Computed values

MgO [Fm-3m], Na on Mg's site next to Na on Mg's site, charge 0, spin 1, about D2h symmetry by HSE06 (remark: HSE06, which gave the structure, may spread the hole too far) => net unpaired spin on all magnesium atoms combined -0.04 electrons, net unpaired spin on all sodium atoms combined 0.02 electrons, net unpaired spin on all oxygen atoms combined 2.02 electrons
bare InP(110), C atom (bonded to 3 H and C; one of 2 alike) of intact adsorbed iPrOH, coverage 0.68 per nm² by r²SCAN ΔSCF on r²SCAN+rVV10 geometries (remark: not checked against measurements) => C 1s chemical shift with respect to C bonded to 3 H and C in isopropyl alcohol vapor, averaged over 2 atoms -0.65 eV, initial-state part of the C 1s shift (relative to C bonded to 3 H and C in gaseous iPrOH, a mean over 2 such atoms) 0.85 eV, final-state (screening) part of the C 1s shift (relative to C bonded to 3 H and C in gaseous iPrOH, a mean over 2 such atoms) -1.50 eV
the transition state of the gas-phase protolysis B(CH3)3 + CH3CH2OH → B(CH3)2(OCH2CH3) + CH4, singlet path by ωB97X-D3(BJ) => distance between the H and C atoms of the bond being made 1.39 Å, Mayer bond order of the developing hydrogen–carbon bond 0.41
non-crystalline In-Zn oxide of metal composition In:Zn = 5:1, In atom (bonded to 6 O; 3.31 Å from the defect) at an O vacancy holding two H (charge 0; as two H on metals; the missing O was bonded to 3 In; nearest metals In at 2.0 Å, In at 2.1 Å, In at 2.2 Å, In at 3.3 Å and Zn at 3.3 Å) by HSE06 on r²SCAN geometries (remark: such values missed their lab check, which had only other elements; a learned potential made the glass) => C_Q(¹¹⁵In) 174 MHz
[TaO(C₂HO₄)(C₂O₄)(H₂O)₂] = [Ta(C₂O₄)₂(OH)₂(H₂O)]⁻ + H⁺ in aqueous solution, ligand, in any protonation state: oxalate by ωB97M-V/C-PCM//B3LYP-D4 with no outer waters and a literature proton hydration energy (remark: the same calculation in ωB97M-V/SMD missed its lab check) => pKa (25 °C) -13.3
reaction Al(CH₃)₃Cl* + TiCl₃* → Al(CH₃)₂Cl* + Ti(CH₃)Cl₃* on the Al-terminated Al₃Ti(110) surface by optB88-vdW//rev-vdW-DF2 (remark: this method puts whole depositions too far uphill; an adsorbate has partly split) => ΔE_rxn (species adsorbed separately) -0.56 eV
amorphous In-Zn oxide (In:Zn = 1:5), O atom (bonded to 1 In and 3 Zn; 3.36 Å from the defect) at interstitial H (charge +1; as a hydroxyl; nearest metals Zn at 2.4 Å, Zn at 2.5 Å, Zn at 2.5 Å, Zn at 2.6 Å and In at 2.7 Å) by r²SCAN (remark: not checked against measurements; a learned potential made the glass; without the cell's charged background, about 0.2 eV higher per unit of positive charge; with the core hole its sign may differ) => initial-state O 1s core-level shift (CLS) from the mean O binding energy in the defect-free film -0.47 eV, initial-state chemical shift of the O 1s XPS binding energy from the same atom's defect-free value -0.26 eV
ZrCl₄ adsorbed at the bare WC(0001) surface terminated by W atoms, adsorbed as the whole molecule, 1.14 per square nanometre by r²SCAN+rVV10 (remark: partly dissociated, with a bond stretched by over 18%; at best metastable, as a reacted form is lower in r2SCAN+rVV10) => deformation energy of the surface 0.21 eV, deformation energy of the adsorbate 2.44 eV, ΔE_int of the deformed adsorbate and slab -5.39 eV, ΔE_c,nl on adsorption (nonlocal dispersion term) -0.78 eV, ΔZPE of adsorption 0.02 eV, top harmonic vibrational wavenumber of the adsorbate 376 1/cm
cubic Sc₂O₃, Wᵢ, minimum-energy geometry along the jump path by r²SCAN (remark: not checked against measurements) => trace of the relaxation volume tensor for q = +2, E_F at the VBM 14.0 Å³, V_rel (q = +2, E_F = CBM) 16.6 Å³
gaseous IrF(CO)3, name: tricarbonylfluoroiridium by G0W0@ωB97X-D3(BJ)//ωB97X-D3(BJ) (remark: not checked against measurements) => binding energy of occupied level 1 counted down from the HOMO, degenerate levels counted once 9.1 eV, binding energy of occupied level 2 counted down from the HOMO, degenerate levels counted once 9.6 eV, binding energy of occupied level 3 counted down from the HOMO, degenerate levels counted once 10.4 eV, binding energy of occupied level 4 counted down from the HOMO, degenerate levels counted once 10.6 eV, binding energy of occupied level 5 counted down from the HOMO, degenerate levels counted once 13.0 eV, binding energy of occupied level 6 counted down from the HOMO, degenerate levels counted once 13.3 eV
sinoite (Si₂N₂O), Sc_Si, charge 0, spin 1/2, about C1 symmetry, nucleus: O with 2 Si at 1.62 to 1.64 Å, 2.7 Å from the atom with the most spin by HSE06 => isotropic ¹⁷O HFCC -5.04 MHz, axial component of the ¹⁷O hyperfine tensor, (A∥ − A_iso)/2 -5.31 MHz, ¹⁷O quadrupole coupling constant -5.47 MHz, η 0.22, site spin magnetisation (Voronoi-cell integration) 0.028 electrons, spin-up minus spin-down s occupation in the atom's PAW sphere 0.001 electrons
OH-terminated α-cristobalite SiO₂(101) bearing 4.9 single Si–OH groups per square nanometer, O atom (in C9H17N2O3Zr; bonded to 2 O) of the adsorbed product of the step O-Zr(C5H5)(NMe2)2* + O3 → O-Zr(NMe2)2(C5H5O3)* (earlier: ZrCp(NMe2)3 binds at O-H and loses NMe2 as HNMe2), coverage = 0.61/nm2 by r²SCAN ΔSCF on r²SCAN+rVV10 geometries (remark: its lab check passed, but had no case like this; the product may have lower forms) => initial-state component of the O 1s binding energy shift with respect to the substrate line 3.38 eV
the gas-phase dissociation VH(OEt)3 → V(OEt)3 + H by ωB97M-V//ωB97X-D3(BJ) (remark: not checked against measurements) => BDE at 0 K 2.13 eV
a shorted capacitor of tetragonal (P4mm) PbZr0.5Ti0.5O3 (001) between V(001) electrodes, 17 cation planes thick, ending in PbO, ordered alloy, bcc V strained to fit the film, single domain by RPBE on r²SCAN+rVV10 geometries (remark: the same calculation in HSE06 missed its lab check; the electrode is strained by up to 5.3%; an interface reacted) => electron barrier height for polarization directed away from the interface 0.78 eV, electron barrier Φ_e at the interface with positive bound polarization charge 0.42 eV, hole injection barrier at the electrode from which the polarization points away 1.71 eV, hole injection barrier at the electrode to which the polarization points 2.07 eV
thermal ALD of Ni on Ni(111) using Ni(CH2CHCH2)Cp followed by (CH₃)₂NNH₂, doses: 10 Pa for 2 s then 100 Pa for 10 s, with 5 s purges by a mean-field microkinetic model on r²SCAN+rVV10//rev-vdW-DF2 (worse than guessing on published processes) (remark: this model missed its lab check; the model has no sink for the precursor's carbon, so any that stays limits growth; no growth of Ni, with solid C favoured; that may be false, as this functional puts deposition too far uphill) => net Ni gain per ALD cycle at a substrate temperature of 100 °C 0.00 atoms/nm², net Ni gain per ALD cycle at a substrate temperature of 200 °C 0.00 atoms/nm², net Ni gain per ALD cycle at a substrate temperature of 300 °C 0.00 atoms/nm², net Ni gain per ALD cycle at a substrate temperature of 400 °C 0.0056 atoms/nm²
Zn on Hf's site near the interface of amorphous HfO2 on amorphous InGaZnO4, 2.6 Å into the amorphous HfO2 from interface 2, at a site bonded to 6 O by HSE06 (remark: one site in one model; this method missed its lab check) => isotropic HFCC (17O) of the atom with the largest spin population, charge state +1 -42.5 MHz